We ran HSE on fergusonite LaNbO4 in C2/c (remark: of the electrons alone, at long wavelengths) and found that its refractive index (RI) is 2.01 and its linear birefringence is 0.0453. In the lab, it shows a refractive index of 2.094 (fergusonite, single crystal, middle principal value).

We ran HSE on Ruddlesden-Popper Sr2TiO4 in I4/mmm (remark: of the electrons alone, at long wavelengths) and found that its refractive index (RI) is 2.05 and its linear birefringence is 0.0301.

When Ti5Sr2Ba3O15 in C2/m is calculated with HSE (remark: of the electrons alone, at long wavelengths), the refractive index (RI) is 2.30 and the linear birefringence is 0.00302. In experiments on Ba0.6Sr0.4TiO3 (alloy, Pm-3m), the refractive index is 2.2 (film, at 790 nm).

We ran revPBE+D3 on alpha-CsCl in Pm-3m (remark: of the electrons alone, at long wavelengths) and found that its refractive index (RI) is 1.65 and its linear birefringence is 0.000. Experiment gives CsCl (Pm-3m) a refractive index of 1.712 (cubic, single crystal, at 300 nm, 298 K).